DFT results

## TiTaC2 (P4/mmm), at 300 K
r2SCAN results
remark: metallic, and in good metals electrons carry most of the heat; the lattice part leaves out scattering by electrons, so may be too high
Wiedemann–Franz estimate of κe at room temperature: 49 W/(m K)
phononic part of the thermal conductivity for heat flow along the crystallographic a axis: 40 W/(m K)
lattice thermal conductivity along the b axis: 40 W/(m K)
phonon thermal conductivity parallel to c: 25 W/(m K)

## monoclinic SrAg₂SnSe₂S₂ (#5), 300 K
r²SCAN+rVV10 results
κL along a in a single 100 nm grain: 0.41 W/(m K)
b-axis lattice thermal conductivity of a single 100 nm grain: 0.56 W/(m K)
lattice contribution to the thermal conductivity along c within one grain of size 100 nm: 0.41 W/(m K)

## tetragonal ScZnAl₂ (#123)
r2SCAN results
Tc using a Morel–Anderson pseudopotential μ* of 0.10: 0.00 K
Tc using a Morel–Anderson pseudopotential μ* of 0.16: 0.00 K

## CaSn2N2 (R-3m), at 300 K
r²SCAN+rVV10 results
frequency at 50% cumulative lattice thermal conductivity: 71 1/cm
frequency at 90% cumulative lattice thermal conductivity: 202 1/cm